hybrid DFT (HSE06) predicts that Ba4TlIn3Sb4 (barium thallium indium antimonide) in Cm, no. 8 (remark: doubtful: it includes the strain energy of another functional's geometry) has an excess enthalpy over a mechanical mixture of P63mc BaTlSb and P63mc BaInSb of 1.678 meV per atom. hybrid DFT (HSE06) predicts that Ba4Tl3InSb4 (barium thallium indium antimonide) in Cm, no. 8 (remark: doubtful: it includes the strain energy of another functional's geometry) has an excess enthalpy over a mechanical mixture of P63mc BaTlSb and P63mc BaInSb of 1.705 meV per atom.